First-principles data

[r2SCAN meta-GGA] (Zn, Zr) co-doped layered hexagonal GaN with 12.5% Zn and 12.5% Zr on the cation sites, layers held flat, zero stress, one Ga36Zn6Zr6N48 special quasirandom structure (SQS) (remark: the same calculation in HSE06 missed its lab check): calculated band gap (counting any defect levels) = 1.37 eV
[HSE06 on r2SCAN+rVV10 geometries] layered hexagonal (held flat) Al0.67Sc0.33N with B on 16.7% of the cation sites, stress-free, one quasi-random Al24Sc16B8N48 cell (remark: this method missed its lab check): calculated band gap (counting any defect levels) = 2.38 eV
[HSE06 hybrid DFT] Ge-doped wurtzite Al0.67Sc0.33N with Ge on 6.25% of cation sites and charge-compensating vacancies on 2.08% of cation sites, zero stress, one Al28Sc16Ge3N48 special quasirandom structure (SQS) (remark: this method missed its lab check): calculated band gap (counting any defect levels) = 3.81 eV
[DFT (PBEsol)] polar orthorhombic Hf0.5Zr0.5O2 with Ce substituting for 12.5% of the cations, (111) layer biaxially strained by +2%, one Hf14Zr14Ce4O64 quasirandom cell, no configurational averaging (remark: not checked against measurements): calculated band gap (counting any defect levels) = 1.94 eV
[HSE06 hybrid DFT] w-BeO:Mg with Mg at 25% of cation sites, zero stress, one Be36Mg12O48 special quasirandom structure (SQS) (remark: this method missed its lab check): calculated band gap (counting any defect levels) = 7.56 eV
[DFT (PBEsol)] antipolar o-ZrO2 (Pbca) with 6.25% Pb cation substitution compensated by 3.12% vacancies on the O sublattice, zero stress, one Zr30Pb2O62 special quasirandom structure (SQS) (remark: not checked against measurements): calculated band gap (counting any defect levels) = 2.84 eV
[HSE06 on r2SCAN+rVV10 geometries] polar Pca2₁ orthorhombic ZrO2, in-plane lattice fixed to the polar phase's (001) plane at -3% biaxial strain, most stable orientation of this phase (remark: not checked against measurements): calculated band gap = 5.42 eV
[HSE06 on r2SCAN+rVV10 geometries] cubic zinc-blende Al0.75Sc0.25N with 2.08% of the cations substituted by Zn and 2.08% by Si, zero stress, one Al34Sc12SiZnN48 special quasirandom structure (SQS) (remark: this method missed its lab check): calculated band gap (counting any defect levels) = 3.61 eV
[HSE06 on r2SCAN+rVV10 geometries] 5-layer stack of BN in Ab Ca Bc Cb Ba stacking, stacking sequence read from the bottom up, capital letters denote anions (remark: not checked against measurements): calculated band gap = 5.56 eV
[DFT-LDA] monoclinic P21/c Hf0.5Zr0.5O2 with 12.5% cation-site Dy doping and 3.12% of O sites vacant for charge compensation, zero stress, one Hf14Zr14Dy4O62 special quasirandom structure (SQS) (remark: not checked against measurements; 4f levels left out): calculated band gap (counting any defect levels) = 3.58 eV
[HSE06 on r2SCAN+rVV10 geometries] polar orthorhombic (Pca21) HfO2 with La on 12.5% of the cation sites and Ta on 12.5% of the cation sites, stress-free, one quasi-random Hf24La4Ta4O64 cell (remark: not checked against measurements; the polar phase is strongly distorted): calculated band gap (counting any defect levels) = 5.30 eV
[HSE06 on r2SCAN+rVV10 geometries] P42/nmc ZrO2 containing 12.5 cation% La, 6.25 cation% Ti and compensating vacancies on 3.12% of O sites, zero stress, one Zr26La4Ti2O62 special quasirandom structure (SQS) (remark: not checked against measurements; the tetragonal cell is distorted, and is tetragonal only on average): calculated band gap (counting any defect levels) = 4.96 eV
[HSE06 on r2SCAN+rVV10 geometries] polar orthorhombic ZrO2 with Ti substituting for 9.38% of the cations, zero stress, one Zr29Ti3O64 SQS supercell, coherent switching, oxygen moving across the cation planes, Pbcm pathway: calculated band gap (at the transition state) = 4.69 eV
[HSE06 hybrid DFT] wurtzite AlN with Zn on 8.33% of the cation sites and Ta on 4.17% of the cation sites, stress-free, one quasi-random Al42Zn4Ta2N48 cell (remark: this method missed its lab check): calculated band gap (counting any defect levels) = 4.14 eV
[HSE06 on r2SCAN+rVV10 geometries] (In, Nb) co-doped monoclinic Hf0.5Zr0.5O2 (P21/c) with 12.5% In and 12.5% Nb on the cation sites, zero stress, one Hf12Zr12In4Nb4O64 special quasirandom structure (SQS) (remark: not checked against measurements): calculated band gap (counting any defect levels) = 4.40 eV
[DFT-LDA] tetragonal (P42/nmc) Hf0.5Zr0.5O2 with Ca on 6.25% of the cation sites and compensating vacancies on 3.12% of the O sites, clamped to the polar phase's (111) plane at -2% biaxial strain, in its own lowest orientation, one quasi-random Hf15Zr15Ca2O62 cell (remark: not checked against measurements; the tetragonal cell is distorted, and is tetragonal only on average): calculated band gap (counting any defect levels) = 3.78 eV
[DD-PBE0 on r2SCAN+rVV10 geometries] anatase-phase TiO2 in which 4 Sc and 4 Ta replace Ti atoms in a cell of 8 formula units, lowest in energy of the arrangements tried, relaxed to σ_ij = 0, P2/c space group (remark: not checked against measurements): calculated band gap = 5.81 eV
[r2SCAN+rVV10] w-Zn0.67Mg0.33O:Be with Be at 16.7% of cation sites, zero stress, one Zn24Mg16Be8O48 special quasirandom structure (SQS) (remark: the same calculation in HSE06 missed its lab check): calculated band gap (counting any defect levels) = 2.57 eV
[HSE06 on r2SCAN+rVV10 geometries] Ge-doped wurtzite AlN with Ge on 18.8% of cation sites and charge-compensating vacancies on 6.25% of cation sites, zero stress, one Al36Ge9N48 SQS supercell, best unconstrained minimum-energy path found for switching 48 f.u.: calculated band gap (at the transition state) = 3.80 eV
[HSE06 hybrid DFT] wurtzite ZnO co-doped with Na (8.33% of cation sites) and Al (8.33% of cation sites), zero stress, one Zn40Na4Al4O48 special quasirandom structure (SQS) (remark: this method missed its lab check): calculated band gap (counting any defect levels) = 2.46 eV
[PBEsol on r2SCAN+rVV10 geometries] bulk wurtzite Al0.75Sc0.25N, ordered alloy with zigzag chains of the rarer cation, stress-free (remark: not checked against measurements): calculated band gap = 3.58 eV
[HSE06 on r2SCAN+rVV10 geometries] Ba-doped polar orthorhombic HfO2 (Pca2₁) with Ba on 3.12% of cation sites and charge-compensating vacancies on 1.56% of O sites, polar-phase (001) in-plane lattice, ε_∥ = -1%, this phase in its lowest-energy epitaxial orientation, single quasirandom Hf31BaO63 supercell (remark: not checked against measurements): calculated band gap (counting any defect levels) = 5.63 eV
[HSE06 on r2SCAN+rVV10 geometries] (10-10) 180° domain wall in wurtzite CuBr, zigzag inversion domain boundary IDB* (remark: not checked against measurements; small changes of the gap are unreliable): calculated band gap (of a single domain, on the supercell's k-mesh) = 2.19 eV, calculated band gap (with the walls, on the supercell's k-mesh) = 2.14 eV, VBM shift relative to a single domain = -0.06 eV, conduction-band edge shift relative to a single domain = -0.11 eV
[DFT (PBEsol)] o-HfO2 (Pca2₁, polar) with 1.56% of O sites vacant and uncompensated, Hf32O63 supercell, 0% biaxial strain in the (001) film plane (remark: not checked against measurements): calculated band gap (counting any defect levels) = 1.72 eV